Calculated properties

Q: What does r²SCAN give for a (010)-oriented surface of Rb2SrCl4 (Pbam, no. 55)?
A: The E_surf is 0.24 J/m2.

Task: estimate the r2SCAN+rVV10 result for lead sesquioxide (P21/c, no. 14).
Answer: total magnetic moment per atom 0.00 μ_B/atom

Q: What does LDA give for rocksalt scandium monosulfide (Fm-3m, no. 225)?
A: The volumetric mass density is 3.86 g/cm3, the energy above the lowest-energy combination of other phases is 19 meV atom⁻¹ and the DOS(E_F) is 0.49 per eV per atom.
Experiment gives it a density of 3.59 g/cm³ (pycnometry).

Q: What does DFT (HSE06) give for Rb2NiO2 (I4/mmm, no. 139)?
A: The HSE06 generalized Kohn–Sham gap underlying the G₀W₀ calculation is 4.13 eV.